Computed values

pristine Al–O bond near the a-Al₂O₃/bixbyite In₂O₃(001) interface, 0.4 Å into the amorphous Al2O3 from interface 1, total charge 0, reaction: Al-O + H2 → Al-H + H-O; HISS (remark: one path at one site in one model; the bonds that change differ from those named; not checked against measurements); relative energy of the initial state (zero: separated neutral site and H₂ gas molecule) 1.04 eV; saddle-point energy relative to the neutral site and H₂ at infinite separation 2.39 eV; energy of the final state with respect to the neutral site plus free H₂ 2.22 eV
normal Hf-O bond near the interface of a-HfO₂ on a-InGa₃Zn₂O₈, 1.6 Å into the amorphous HfO2 from interface 2, total charge 0, reaction: Hf-O + H2 → Hf-H + H-O; HSE06 hybrid DFT (remark: one path at one site in one model; not checked against measurements); relative energy of the initial state (zero: separated neutral site and H₂ gas molecule) 0.74 eV; saddle-point energy relative to the neutral site and H₂ at infinite separation 1.59 eV; energy of the final state with respect to the neutral site plus free H₂ 1.24 eV
normal Al-O bond near the interface of a-Al₂O₃ on a-In₃GaZn₂O₈, 0.0 Å into the amorphous Al2O3 from interface 1, total charge 0, reaction: among the atoms of Al-O + H2, a step that breaks In-O, In-O, Zn-O, O-Al, O-Al, Al-O and H-H and forms Ga-H, Ga-O, In-H, Zn-O, Zn-O, O-Al, O-H and Al-O; r²SCAN+rVV10 (remark: one path at one site in one model; may include a change elsewhere in the stack; not checked against measurements); relative energy of the initial state (zero: separated neutral site and H₂ gas molecule) 0.53 eV; energy of the final state with respect to the neutral site plus free H₂ 0.88 eV
an O vacancy near the interface of amorphous Al2O3 on amorphous InGaZnO4, 1.6 Å into the amorphous InGaZnO4 from interface 2, total charge 0, reaction: the O vacancy + H2 → 2 H on its cations; HISS (remark: one path at one site in one model; not checked against measurements); relative energy of the initial state (zero: separated neutral site and H₂ gas molecule) 0.69 eV; saddle-point energy relative to the neutral site and H₂ at infinite separation 2.12 eV; energy of the final state with respect to the neutral site plus free H₂ 1.03 eV
regular Si-N bond near the interface of nitrided SiO2 on the polar faces of 4H-SiC, 0.3 Å into the amorphous SiO2 from interface 1, the Si face, (0001), of 4H-SiC against nitrided SiO2, total charge 0, reaction: Si-N + H2 → Si-H + H-N; HISS (remark: one path at one site in one model; not checked against measurements); relative energy of the initial state (zero: separated neutral site and H₂ gas molecule) 0.52 eV; energy of the final state with respect to the neutral site plus free H₂ 1.18 eV
a regular Si-O bond near the interface of amorphous SiO2 on amorphous InGaZnO4 (model 2), 2.1 Å into the amorphous SiO2 from interface 1, total charge 0, reaction: Si-O + H2 → Si-H + H-O; RPBE (remark: one path at one site in one model; may include a change elsewhere in the stack; the reactants have a lower arrangement; not checked against measurements); relative energy of the initial state (zero: separated neutral site and H₂ gas molecule) 0.55 eV
vacant O site near the interface of the HfO₂/SiO₂ stack on the (110) face of Si, 1.9 Å into the amorphous SiO2 from interface 1, the upper (110) face of Si against SiO2, total charge 0, reaction: Si-Si + H2 → Si-H + H-Si; r2SCAN meta-GGA (remark: one path at one site in one model; not checked against measurements); relative energy of the initial state (zero: separated neutral site and H₂ gas molecule) 0.41 eV; saddle-point energy relative to the neutral site and H₂ at infinite separation 2.13 eV; energy of the final state with respect to the neutral site plus free H₂ -0.10 eV
ordinary near-interfacial Si-Si bond in atomistic model 3 of SiO₂ on a Si(001) substrate, 1.6 Å into the Si from interface 1, total charge 0, reaction: Si-Si + H2 → Si-H + H-Si; RPBE (remark: one path at one site in one model; the reactants have a lower arrangement; not checked against measurements); relative energy of the initial state (zero: separated neutral site and H₂ gas molecule) 1.06 eV
normal Zn-O bond near the interface of a-Al₂O₃ on a-InGa₃Zn₂O₈, 0.5 Å into the amorphous InGa3Zn2O8 from interface 2, total charge 0, reaction: Zn-O + H2 → Zn-H + H-O; RPBE (remark: one path at one site in one model; the H2 is bound to the site; the start is hardly a minimum; not checked against measurements); relative energy of the initial state (zero: separated neutral site and H₂ gas molecule) 1.76 eV
a regular Si-O bond near the interface of amorphous HfO2 on amorphous SiO2, 1.3 Å into the amorphous SiO2 from interface 1, total charge 0, reaction: Si-O + H2 → Si-H + H-O; r²SCAN+rVV10 (remark: one path at one site in one model; not checked against measurements); relative energy of the initial state (zero: separated neutral site and H₂ gas molecule) -0.11 eV; saddle-point energy relative to the neutral site and H₂ at infinite separation 3.81 eV
normal Ga-O bond near the interface of a-HfO₂ on a-InGaZnO₄, 1.4 Å into the amorphous InGaZnO4 from interface 1, total charge 0, reaction: among the atoms of Ga-O + H2, a step that breaks Ga-H, Ga-H and O-H and forms Ga-H, Ga-H and O-H; r²SCAN+rVV10 (remark: one path at one site in one model; not checked against measurements); relative energy of the initial state (zero: separated neutral site and H₂ gas molecule) 0.92 eV; energy of the final state with respect to the neutral site plus free H₂ 0.51 eV
normal Al-O bond near the interface of a-HfO₂ on a-Al₂O₃, 0.3 Å into the amorphous Al2O3 from interface 2, total charge 0, reaction: among the atoms of Al-O + H2, a step that breaks H-H and forms Hf-H, Hf-H and O-H; HSE06 hybrid DFT (remark: one path at one site in one model; not checked against measurements); relative energy of the initial state (zero: separated neutral site and H₂ gas molecule) 0.65 eV; energy of the final state with respect to the neutral site plus free H₂ 1.49 eV